DFT results

Ca₄CuNi₃Si₈ in C2/m / PET-OMat-S (machine-learned potential) / bulk modulus B: 78 GPa
NbCu₂ in P6₃/mmc / PET-MAD-S 1.6 (machine-learned potential) / bulk modulus B: 187 GPa
CrRh₄ in I4/m / SevenNet-l3i5 (machine-learned potential) / bulk modulus B: 272 GPa
Ti₅Zn₄Al in P4/mmm / GGA-PBEsol / bulk modulus B: 121 GPa
SrZrAs2O8 in C2/m / SevenNet-l3i5+D3(BJ) (machine-learned potential) / bulk modulus B: 52 GPa
PtCu₃Zn in C2/m / PET-MAD-S 1.6 (machine-learned potential) / bulk modulus B: 146 GPa
CsBrF in I4/mmm / PET-MAD-S 1.6 (machine-learned potential) / bulk modulus B: 20 GPa
Ca2Nb4Ir3Pt in Amm2 / PET-OMAD-S (machine-learned potential) / bulk modulus B: 147 GPa
CaPdBi in F-43m / PET-OMat-S (machine-learned potential) / bulk modulus B: 55 GPa
Yb6O6Se2S in P-31m / GGA-PBEsol / bulk modulus B: 134 GPa
tantalum disulfide (TaS₂) in R-3m / rVV10 / bulk modulus B: 47 GPa
Ba3Ag8 in Immm / GGA-PBEsol / bulk modulus B: 44 GPa